Simulation summary

LaRhGe3 (I4mm, tetragonal), point defect Ga_Ge (4-fold site), 1-in-15 replacement by DFT (PBEsol) => ΔE_sub -0.01 eV
K2TaNbO6 (R3m, rhombohedral) by DFT (PBE) => mean atomic volume 13.2 Å³ per atom